HSE06 gives Ba2HfTiO6 in P4/mmm (remark: doubtful: the cells may differ in a second way, such as a distortion that only some of them made, so their differences needn't come from the stated change) a theoretical electronic band gap of 3.89 eV. Measurements on BaHf0.5Ti0.5O3 (alloy, amorphous) find an optical gap of 4.6 eV (film, direct allowed transition fit, spectroscopic ellipsometry).